[RPBE on r2SCAN geometries] hydroxylated monoclinic HfO2(-111) surface carrying 2.3 terminal and 2.3 bridging OH per nm², modified by 6.1 added HCl per nm², recoil ejection of HCl from the surface, kick along the outward normal to the group HCl as a whole, which has no covalent bonds to the surface and whose Cl is outermost, 1.31 nm² cell at 0 K (remark: not checked against measurements): neutral HCl removal energy at frozen geometry = 0.10 eV
[r2SCAN+rVV10 on r2SCAN geometries] aluminum (111) (clean starting surface, added fluorine coverage 4.8 nm⁻²), recoil ejection of F from the surface, kick along the outward normal to the F atom, which has 1 F-Al bond to the surface and is outermost, 0.83 nm² cell at 0 K (remark: the same calculation in r2SCAN missed its lab check on differences between elements' cohesive energies): unrelaxed removal energy of neutral F (all atoms fixed) = 7.05 eV
[r2SCAN] (2×1)-reconstructed Si(100) surface with one H per dimer atom, to which 5.1 HF per nm² are then added, recoil ejection of H from the surface, kick along the outward normal to the H atom, which has 1 H-Si bond to the surface and is outermost, 1.18 nm² cell at 0 K (remark: this method missed its lab check on differences between elements' cohesive energies): unrelaxed removal energy of neutral H (all atoms fixed) = 3.85 eV
[r2SCAN] initially bare Mo(110), then modified (added H: 7.2 per nm²), recoil ejection of MoH from the surface, kick along the outward normal to the group MoH as a whole with ligands that it shared with its neighbours, which has 10 Mo-Mo, 1 Mo-H and 2 H-Mo bonds to the surface and whose Mo lies 1.11 Å below the highest atom, 0.84 nm² cell at 0 K (remark: this method missed its lab check on differences between elements' cohesive energies): neutral MoH removal energy at frozen geometry = 8.77 eV